Simulation summary

Within r2SCAN+rVV10, the etch step *SnBr + HBr(g) → *SnBr-Br + H (on 1 O) (HBr splitting its H-Br bond; once the site has reacted with 1 HBr) on SnO2(110) (rutile, P4_2/mnm, clean surface) (cell area 1.29 nm²) (remark: sensitive to the slab's thickness; the saddle covers only a later part of the step; charges from the smooth valence density) is found to have a net Bader charge on the atoms originating from the gas at the transition state of 0.03 e.

The etch step Cl2(g) → Cl (on 1 As) + Cl (on 1 In) (Cl2 breaking its Cl-Cl bond) on bare (110) surface of InAs (cell area 1.57 nm²) was studied in r2SCAN+rVV10 (remark: charges from the smooth valence density), where its summed Bader partial charge of the atoms supplied by the gas (after reaction, before product desorption) equals -1.10 e.